According to r2SCAN, orthorhombic Ti2NiGa3 (space group Pmm2) has an interband part of Im ε(ω) at a photon energy of 3 eV of 19 and an interband part of Im ε(ω) at a photon energy of 5 eV of 14. At the r²SCAN+rVV10 level, monoclinic Nb2WSeS5 (space group Cm) shows an interband part of Im ε(ω) at a photon energy of 3 eV of 12 and an interband part of Im ε(ω) at a photon energy of 5 eV of 12. According to r2SCAN, hexagonal Y3Sc (space group P63/mmc) has an interband part of Im ε(ω) at a photon energy of 0.5 eV of 24, an interband part of Im ε(ω) at a photon energy of 0.75 eV of 30, an interband part of Im ε(ω) at a photon energy of 1 eV of 29, an interband part of Im ε(ω) at a photon energy of 1.25 eV of 24, an interband part of Im ε(ω) at a photon energy of 1.5 eV of 20 and an interband part of Im ε(ω) at a photon energy of 2 eV of 20. According to r2SCAN, orthorhombic Mg3Au5 (space group Cmmm) has an interband part of Im ε(ω) at a photon energy of 0.5 eV of 76, an interband part of Im ε(ω) at a photon energy of 0.75 eV of 62, an interband part of Im ε(ω) at a photon energy of 1 eV of 41, an interband part of Im ε(ω) at a photon energy of 1.25 eV of 28, an interband part of Im ε(ω) at a photon energy of 1.5 eV of 25 and an interband part of Im ε(ω) at a photon energy of 2 eV of 14. According to r²SCAN+rVV10, tetragonal Ag4GaTe5 (space group I4/m) has an interband part of Im ε(ω) at a photon energy of 3 eV of 7.5 and an interband part of Im ε(ω) at a photon energy of 5 eV of 6.6. According to r2SCAN, SrMg6Cu6 (space group Immm) has an interband part of Im ε(ω) at a photon energy of 0.5 eV of 132, an interband part of Im ε(ω) at a photon energy of 0.75 eV of 82, an interband part of Im ε(ω) at a photon energy of 1 eV of 41, an interband part of Im ε(ω) at a photon energy of 1.25 eV of 20, an interband part of Im ε(ω) at a photon energy of 1.5 eV of 12 and an interband part of Im ε(ω) at a photon energy of 2 eV of 6.1. According to r2SCAN, monoclinic Pd8ZnSb2 (space group C2/m) has an interband part of Im ε(ω) at a photon energy of 3 eV of 9.5 and an interband part of Im ε(ω) at a photon energy of 5 eV of 5.9. At the r2SCAN level, monoclinic Sc4Ni2In5 (space group P2/m) shows an interband part of Im ε(ω) at a photon energy of 3 eV of 14 and an interband part of Im ε(ω) at a photon energy of 5 eV of 8.3. According to r2SCAN, orthorhombic Ti4C2S (space group Cmcm) has an interband part of Im ε(ω) at a photon energy of 3 eV of 12 and an interband part of Im ε(ω) at a photon energy of 5 eV of 9.5. At the r2SCAN level, tetragonal Hf12Al3Sn (space group P4/mmm) shows an interband part of Im ε(ω) at a photon energy of 3 eV of 15 and an interband part of Im ε(ω) at a photon energy of 5 eV of 7.8. According to r2SCAN, tetragonal MgNbPd2 (space group P4/mmm) has an interband part of Im ε(ω) at a photon energy of 3 eV of 13 and an interband part of Im ε(ω) at a photon energy of 5 eV of 9.0. At the r2SCAN level, cubic NiIn4 (space group Im-3m) shows an interband part of Im ε(ω) at a photon energy of 3 eV of 11 and an interband part of Im ε(ω) at a photon energy of 5 eV of 3.5. At the r2SCAN level, tetragonal Mg6AgZn (space group I4/mmm) shows an interband part of Im ε(ω) at a photon energy of 0.5 eV of 79, an interband part of Im ε(ω) at a photon energy of 0.75 eV of 62, an interband part of Im ε(ω) at a photon energy of 1 eV of 74, an interband part of Im ε(ω) at a photon energy of 1.25 eV of 48, an interband part of Im ε(ω) at a photon energy of 1.5 eV of 36 and an interband part of Im ε(ω) at a photon energy of 2 eV of 15. At the r2SCAN level, tetragonal SrMg9Pt2 (space group I41/amd) shows an interband part of Im ε(ω) at a photon energy of 3 eV of 6.7 and an interband part of Im ε(ω) at a photon energy of 5 eV of 2.8. According to r2SCAN, MoMnCo (space group Imma) has an interband part of Im ε(ω) at a photon energy of 3 eV of 28 and an interband part of Im ε(ω) at a photon energy of 5 eV of 11. According to r2SCAN, Sc3Pt4Al (space group P4/mmm) has an interband part of Im ε(ω) at a photon energy of 0.5 eV of 40, an interband part of Im ε(ω) at a photon energy of 0.75 eV of 42, an interband part of Im ε(ω) at a photon energy of 1 eV of 29, an interband part of Im ε(ω) at a photon energy of 1.25 eV of 18, an interband part of Im ε(ω) at a photon energy of 1.5 eV of 14 and an interband part of Im ε(ω) at a photon energy of 2 eV of 8.6.